Computed values

Crystal  Symmetry  Case  Functional  Result
L10 manganese aluminum  -  substitutional Cd impurity at the Al site (CdAl), 1 out of 16  r²SCAN  density of states within about 0.4 eV of the Fermi level 0.547 states/eV per atom; spin polarisation near the Fermi level -37.56 %; largest spin moment on one atom 3.064 μB
Mo<sub>2</sub>V<sub>2</sub>S<sub>7</sub>Se  P1, no. 1  substitutional Sb impurity at the S site (Sb<sub>S</sub>) (site 1 of 7), 1 out of 14  MS-PBEl  density of states within about 0.4 eV of the Fermi level 0.497 states/eV per atom